Simulation summary

[HISS] interstitial H near the Si3N4/Si(001) interface, 2.1 Å into Si from interface 1, 1 Si bonds at q = +1, 1 Si bonds at q = -1 (remark: one site in one model; its depth differs with its charge; the same calculation in HSE06 missed its lab check): U_eff (q = 0) = 0.88 eV
[DD-PBE0] O2 molecule at an interstitial site in amorphous InGaZnO with an In:Ga:Zn ratio of 1:2:1, at a site beside a void where it rests at charge 0 as a triplet O2 molecule, with O bonded to In at 2.59 Å, and O bonded to In at 2.45 Å (remark: a learned potential made the glass; not checked against measurements, and a related check on crystals missed; one site in one model; includes a lasting rearrangement of the glass): effective correlation energy U_eff = 0.93 eV
[DFT-HSE06] O2 molecule at an interstitial site in amorphous InGaZnO with an In:Ga:Zn ratio of 5:1:6, at a site beside a void where it rests at charge 0 as a triplet O2 molecule, with O bonded to Zn at 2.41 Å, and O bonded to Zn at 2.44 Å, Zn at 2.47 Å (remark: a learned potential made the glass; not checked against measurements, and a related check on crystals missed; one site in one model): effective correlation energy U_eff = 0.57 eV
[HSE06 (relaxed in HSE06)] self-trapped-hole peroxide center with net charge +2 in amorphous In-Zn mixed oxide ([In]:[Zn] = 5:1), on atoms within a few Å of an O site at the top of the valence band, originally bonded to Zn at 1.97 Å, Zn at 1.99 Å, In at 2.11 Å, In at 2.28 Å (remark: a learned potential made the glass; not checked against measurements, and a related check on crystals missed; one site in one model): effective correlation energy U_eff = -0.58 eV
[DD-PBE0] oxygen interstitial defect in a-Ga-Zn-O, Ga/Zn = 2/1, at a site where it rests at charge 0 as a peroxide ion, with O bonded to Zn at 1.94 Å, Ga at 2.20 Å, and O bonded to Ga at 1.90 Å, Zn at 2.00 Å (remark: a learned potential made the glass; not checked against measurements, and a related check on crystals missed; a single hole may be bound too weakly; one site in one model): effective correlation energy U_eff = -0.87 eV
[HISS] near-interfacial nitrogen vacancy in the Si2N2O/Si(001) system, at a depth of 4.6 Å in amorphous Si2N2O from interface 2, 3-fold coordinated by Si (remark: one site in one model; the same calculation in HSE06 missed its lab check): U_eff (q = 0) = -0.93 eV
[DFT-r2SCAN] a Ge vacancy near the interface of SiO2 on relaxed Si0.75Ge0.25(001), 7.9 Å into the Si0.75Ge0.25 from interface 1, at a site bonded to 1 Ge + 3 Si (remark: one site in one model; the same calculation in HSE06 missed its lab check): U_eff (q = +1) = 0.43 eV, U_eff (q = 0) = 0.27 eV
[DFT-HSE06] near-interfacial oxygen vacancy in the SiO2/Si(111) system, at a depth of 5.6 Å in amorphous SiO2 from interface 2, 2-fold coordinated by Si (remark: one site in one model; this method missed its lab check): U_eff (q = +1) = -2.21 eV
[DFT-HSE06] O at an interstitial site in amorphous In-Ga-Zn oxide (In:Ga:Zn = 5:1:3 at. ratio), site hosting a peroxide anion at net defect charge 0, cation–O distances 2.03 Å (Zn), 2.18 and 2.65 Å (both In) for one atom, 2.10 and 2.16 Å (both In) for the other (remark: a learned potential made the glass; not checked against measurements, and a related check on crystals missed; a single hole may be bound too weakly; one site in one model): effective correlation energy U_eff = -0.44 eV
[HISS] near-interface oxygen vacancy in a-HfO2/a-InGa3Zn2O8, 5.0 Å from interface 1 in a-InGa3Zn2O8, coordinated by 2 Ga and 1 Zn (remark: one site in one model; includes a wider rearrangement of the stack; a lower structure may be missing; the same calculation in HSE06 missed its lab check): U_eff (q = +1) = -1.98 eV
[HISS] Ga replacing Hf near the interface of an amorphous HfO2 layer on amorphous InGaZn4O7, at a depth of 6.1 Å in amorphous HfO2 from interface 1, 7-fold coordinated by O (remark: one site in one model; includes a wider rearrangement of the stack; the same calculation in HSE06 missed its lab check): U_eff (q = 0) = -0.81 eV
[TASK] an O vacancy near the interface of amorphous Hf0.5Zr0.5O2 on amorphous SiO2, 5.6 Å into the amorphous Hf0.5Zr0.5O2 from interface 1, at a site bonded to 3 Zr (remark: one site in one model; not converged with the cell's size; a lower structure may be missing; the same calculation in HSE06 missed its lab check): U_eff (q = +1) = 0.19 eV
[TASK] an N vacancy near the interface of SiO2 on Si3N4, 4.6 Å into the amorphous Si3N4 from interface 1, at a site bonded to 3 Si (remark: one site in one model; the same calculation in HSE06 missed its lab check): U_eff (q = -1) = -0.11 eV
[DFT-r2SCAN] peroxide-type STH defect (q = +2) in a-InGaZnO (In/Ga/Zn = 1/3/2), in the few-Å vicinity of a VBM O atom, initially threefold coordinated (Ga 1.82 Å, Zn 1.91 Å, Zn 2.07 Å) (remark: a learned potential made the glass; not checked against measurements, and a related check on crystals missed; a single hole may be bound too weakly; one site in one model; the holes would rather be in the valence band): effective correlation energy U_eff = 0.08 eV
[DD-PBE0] O-site N dopant in a-In2O3, on the site of a host O formerly bound to In (2.12 Å), In (2.12 Å), In (2.18 Å) and In (2.25 Å) (remark: a learned potential made the glass; not checked against measurements, and a related check on crystals missed; a single hole may be bound too weakly; one site in one model): effective correlation energy U_eff = -0.77 eV
[DFT-HSE06] carbon substituted for silicon near the interface of SiO2 with the (1-100) face of 4H-SiC, in 4H-SiC, d = 2.0 Å from interface 1, site CN = 4 (C) (remark: one site in one model; this method missed its lab check): U_eff (q = 0) = 2.64 eV, U_eff (q = -1) = 0.43 eV